First-principles data

r²SCAN run on near-interface carbon interstitial in SiO2/4H-SiC(11-20), 0.7 Å past interface 2 into the amorphous SiO2, for q = +2 bound to 1 C + 1 O, for q = -2 bound to 1 O + 2 Si (remark: one site in one model; one charge is only metastable; a lower electronic state wasn't relaxed; includes a wider rearrangement of the stack; the defect moves or rebonds away from this site; its depth differs with its charge; the same calculation in HSE06 missed its lab check) finished: transition level above valence band of 4H-SiC (-1/-2) = 4.08 eV